First-principles data

According to r2SCAN+D3(BJ), 2H-NbSe2 (applied [1-100]–[0001] shear of +3%) has a wavenumber of the lowest-lying optical phonon at the Brillouin zone centre (negative if imaginary) of 17.59 cm^-1.
According to HSE06, AlBNP [Pmm2] (-2% biaxial strain in the (010) plane) has a wavenumber of the lowest-lying optical phonon at the Brillouin zone centre (negative if imaginary) of 286.8 cm^-1.
According to PBEsol, tetragonal ZnIrMo [P4mm, No. 99] has a wavenumber of the lowest-lying optical phonon at the Brillouin zone centre (negative if imaginary) of 80.24 cm^-1, a ρab (phonon-limited, 300 K) of 13.39 μΩ·cm, a c-axis electron-phonon resistivity at 300 K of 30.18 μΩ·cm, an electron-phonon mass enhancement parameter λ of 0.456 and an electronic MFP λe (T = 300 K) of 9.552 nm.
At the PET-MAD-S 1.6 (machine-learned potential) level, tetragonal Mo4W2TaAg [P4/mmm, No. 123] shows a wavenumber of the lowest-lying optical phonon at the Brillouin zone centre (negative if imaginary) of 106.2 cm^-1.
According to LDA, tetragonal Tl2HSCl [P4mm, No. 99] has a wavenumber of the lowest-lying optical phonon at the Brillouin zone centre (negative if imaginary) of -303.7 cm^-1.
At the SevenNet-l3i5 (machine-learned potential) level, LiInS2 [I41/amd] shows a wavenumber of the lowest-lying optical phonon at the Brillouin zone centre (negative if imaginary) of 51.37 cm^-1.
At the MACE-MPA-0+D3(BJ) (machine-learned potential) level, orthorhombic Sb2Se3 [Pnma, No. 62] (uniaxial strain ε = -1% along [001]) shows a wavenumber of the lowest-lying optical phonon at the Brillouin zone centre (negative if imaginary) of 16.86 cm^-1.
According to PBEsol, trigonal PbHf2Sr3O9 [P-3m1, No. 164] has a wavenumber of the lowest-lying optical phonon at the Brillouin zone centre (negative if imaginary) of -151.7 cm^-1, a ⟨ε∞⟩ of 4.641, a zero-frequency electronic refractive index (directional average) of 2.154 and a refractive index difference ne − no of -0.003.
According to SevenNet-l3i5 (machine-learned potential), Sr6Bi3IBr2 [C2/m] has a wavenumber of the lowest-lying optical phonon at the Brillouin zone centre (negative if imaginary) of 37.51 cm^-1.
According to r2SCAN, tetragonal ordered GaP0.6Sb0.4 [I-4m2, No. 119] has a wavenumber of the lowest-lying optical phonon at the Brillouin zone centre (negative if imaginary) of 49.60 cm^-1, an average lattice thermal conductivity at 300 K of 17.68 W m⁻¹ K⁻¹, a 300 K lattice thermal conductivity (LTC) transverse to the c axis of 20.99 W m⁻¹ K⁻¹ and a mean κ_lat of the monoisotopic crystal at T = 300 K of 18.09 W m⁻¹ K⁻¹.
At the PET-OMAD-S (machine-learned potential) level, CdZn2Se3 [P3m1] (at 3 GPa) shows a wavenumber of the lowest-lying optical phonon at the Brillouin zone centre (negative if imaginary) of 32.97 cm^-1.
At the PET-OMAD-S (machine-learned potential) level, tetragonal SnSrN [P4/nmm, No. 129] shows a wavenumber of the lowest-lying optical phonon at the Brillouin zone centre (negative if imaginary) of 78.06 cm^-1.
At the r2SCAN level, rhombohedral SnZnF6 [R-3, No. 148] shows a wavenumber of the lowest-lying optical phonon at the Brillouin zone centre (negative if imaginary) of 121.5 cm^-1, a ⟨ε∞⟩ of 2.254, a zero-frequency electronic refractive index (directional average) of 1.501 and a refractive index difference ne − no of 0.013.
At the PET-OMAD-S+D3(BJ) (machine-learned potential) level, WMo3S8 [P-6m2] (+3.38% shear strain between [1-100] and [0001]) shows a wavenumber of the lowest-lying optical phonon at the Brillouin zone centre (negative if imaginary) of 12.72 cm^-1.
At the r2SCAN level, orthorhombic SnSr2O4 [Cmce, No. 64] (-3% (100) biaxial strain) shows a wavenumber of the lowest-lying optical phonon at the Brillouin zone centre (negative if imaginary) of -47.20 cm^-1.
According to PBEsol, monoclinic AgCaI2Br [C2, No. 5] has a wavenumber of the lowest-lying optical phonon at the Brillouin zone centre (negative if imaginary) of 15.96 cm^-1, a ⟨ε∞⟩ of 4.853 and a zero-frequency electronic refractive index (directional average) of 2.203.
At the HSE06 level, hexagonal NiSi [P6_3/mmc, No. 194] shows a wavenumber of the lowest-lying optical phonon at the Brillouin zone centre (negative if imaginary) of 181.2 cm^-1.
At the r2SCAN level, cubic W5Cr3 [Im-3m, No. 229] shows a wavenumber of the lowest-lying optical phonon at the Brillouin zone centre (negative if imaginary) of 109.0 cm^-1.
According to PET-MAD-S 1.6 (machine-learned potential), monoclinic HgCs2Po2 [C2/m, No. 12] (remark: doubtful: it relaxed to a cell whose proportions differ from the given one's by over 8%) has a wavenumber of the lowest-lying optical phonon at the Brillouin zone centre (negative if imaginary) of 12.00 cm^-1.
At the HSE06 level, wurtzite GaAs [P6_3mc, No. 186] (applied [0001]–[11-20] shear of +6.75%) shows a wavenumber of the lowest-lying optical phonon at the Brillouin zone centre (negative if imaginary) of 60.66 cm^-1.
At the PET-OMat-S (machine-learned potential) level, rhombohedral ordered Sn0.25Ge0.75S0.5Se0.5 [R3m, No. 160] shows a wavenumber of the lowest-lying optical phonon at the Brillouin zone centre (negative if imaginary) of 41.77 cm^-1.
According to MACE-MPA-0 (machine-learned potential), cubic ScLuLa6O2 [Fm-3m, No. 225] (+0.5% (001) biaxial strain) has a wavenumber of the lowest-lying optical phonon at the Brillouin zone centre (negative if imaginary) of -26.29 cm^-1.
According to SevenNet-0 (machine-learned potential), trigonal PdBaPO6 [P312, No. 149] has a wavenumber of the lowest-lying optical phonon at the Brillouin zone centre (negative if imaginary) of 94.05 cm^-1.
At the PBEsol level, orthorhombic PdMo [Pmma, No. 51] shows a wavenumber of the lowest-lying optical phonon at the Brillouin zone centre (negative if imaginary) of 99.56 cm^-1.
At the r2SCAN level, rhombohedral ordered Ga0.5In0.5As0.25Sb0.75 [R3m, No. 160] shows a wavenumber of the lowest-lying optical phonon at the Brillouin zone centre (negative if imaginary) of 31.67 cm^-1.
According to r2SCAN, trigonal ordered GaAs0.5Sb0.5 [P3m1, No. 156] (pressure: 4 GPa) has a wavenumber of the lowest-lying optical phonon at the Brillouin zone centre (negative if imaginary) of 36.16 cm^-1.
At the r2SCAN level, trigonal Al3GaN3As [P3m1, No. 156] shows a wavenumber of the lowest-lying optical phonon at the Brillouin zone centre (negative if imaginary) of 76.14 cm^-1.
According to MACE-MPA-0 (machine-learned potential), cubic AgCu7 [Fm-3m, No. 225] has a wavenumber of the lowest-lying optical phonon at the Brillouin zone centre (negative if imaginary) of 83.39 cm^-1.
According to PET-OMat-S (machine-learned potential), rhombohedral ordered Mg0.4Hg0.2Zn0.4Te [R3m, No. 160] has a wavenumber of the lowest-lying optical phonon at the Brillouin zone centre (negative if imaginary) of 18.50 cm^-1, an average lattice thermal conductivity at 300 K of 2.060 W m⁻¹ K⁻¹, a 300 K lattice thermal conductivity (LTC) transverse to the c axis of 2.628 W m⁻¹ K⁻¹, a c-axis lattice thermal conductivity at 300 K of 0.923 W m⁻¹ K⁻¹ and a mean κ_lat of the monoisotopic crystal at T = 300 K of 2.103 W m⁻¹ K⁻¹.
At the r2SCAN+D3(BJ)-ATM level, tetragonal PdCs2H4 [P4_2/mnm, No. 136] (uniaxial strain ε = +3.6% along [001]) shows a wavenumber of the lowest-lying optical phonon at the Brillouin zone centre (negative if imaginary) of 32.76 cm^-1, a ⟨ε∞⟩ of 2.800, a zero-frequency electronic refractive index (directional average) of 1.673 and a refractive index difference ne − no of 0.020.
At the HSE06 level, rhombohedral ordered AgGa1.5Al1.5 [R32, No. 155] shows a wavenumber of the lowest-lying optical phonon at the Brillouin zone centre (negative if imaginary) of 53.02 cm^-1.
At the PET-OMat-S (machine-learned potential) level, orthorhombic ordered TaW0.5Mo0.5N2 [Amm2, No. 38] shows a wavenumber of the lowest-lying optical phonon at the Brillouin zone centre (negative if imaginary) of 145.0 cm^-1.